Calculated properties

Calculations on a freestanding polar orthorhombic (Pmn2_1) HfO$_{2}$ (110) slab with 5 cation layers (ε$_{∥}$ = +3% (biaxial), both faces clean, (hkl) in the 3.4 × 5.1 × 3.8 Å setting) with r²SCAN+rVV10 (remark: this method missed its lab check) yield an expansion (+) or contraction (−) of the 1–2 cation layer spacing relative to bulk (numbering starts at the outermost layer, both faces averaged) of -0.7 % and an expansion (+) or contraction (−) of the 2–3 cation layer spacing relative to bulk (numbering starts at the outermost layer, both faces averaged) of 0.2 %.
With r²SCAN+rVV10, we obtain for an m-ZrO$_{2}$ (100) slab in vacuum (P21/c, 6 cation layers) (2 Cl in place of one O, substitution density 1 per 28 Å² on each surface) (remark: not checked against measurements) an expansion (+) or contraction (−) of the 1–2 cation layer spacing relative to bulk (numbering starts at the outermost layer, both faces averaged) of 1.3 %, an expansion (+) or contraction (−) of the 2–3 cation layer spacing relative to bulk (numbering starts at the outermost layer, both faces averaged) of 0.1 % and an expansion (+) or contraction (−) of the 3–4 cation layer spacing relative to bulk (numbering starts at the outermost layer, both faces averaged) of 0.2 %.